Calculated properties

α-Al2O3 in R-3c, (0001) surface, 4.3 Å film by DFT (PBE) (remark: doubtful: it includes the strain energy of another functional's geometry) => γ_surf 1.75 J/m^2; vs lab value: Al2O3 (R-3c): mean surface energy = 1 J/m² (from equilibrium with liquid nickel, sessile drop)
trigonal SnSiC2 (11-20) surface in P3m1, 6.7 Å thick by DFT (PBE) => γ_surf 1.58 J/m^2
YCrO3 in Pnma, (100) surface, 11.2 Å film by MACE-MPA-0 (machine-learned potential) (remark: not the ground state) => γ_surf 1.43 J/m^2
monoclinic TiSiO4 (001) surface in P2/c, 8.9 Å thick by SevenNet-0+D3(BJ) (machine-learned potential) => γ_surf 1.46 J/m^2